BaMn2Bi2 (space group #139)
functional: PBEsol
average volume per atom: 27.3 Å³ per atom

Ge3Si (space group P3m1), -0.5% uniaxial strain along [0001]
functional: PBE
average volume per atom: 22.9 Å³ per atom